Calculated properties

Q: What does HSE give for an O vacancy with added S near the interface of SiO2 on Si0.75Ge0.25(001) strained to Si (0.3 Å into the Si0.75Ge0.25 from interface 1) (remark: one site in one model; shallow levels aren't counted)?
A: The stable charge across the gap of Si0.75Ge0.25 is 0.00 e.